Compound  Space group  Case  Theory  Remark  Result
monoclinic hafnium oxide  P2_1/c  Sc–Sc complex (Sc_Hf–Sc_Hf), charge -1, spin 1/2, about C1 symmetry, nucleus: Sc with 7 O at 2.06 to 2.33 Å, part of the defect, 2.17 Å from the atom with the most spin  r²SCAN on HSE06 geometries  not checked against measurements; this charge is never the stable one  quadrupole coupling eQVzz/h of ⁴⁵Sc -10.5 MHz
Pd-for-W substitution in amorphous Ni55W45  -  unweighted average over sites  PBEsol on r²SCAN geometries  the same calculation in r2SCAN missed its lab check; a learned potential made the glass; only 1 site gave a value; sites were chosen for an easy hop of the host's atom  activation energy of the vacancy hop relative to W's own (barrier difference less binding) -0.61 eV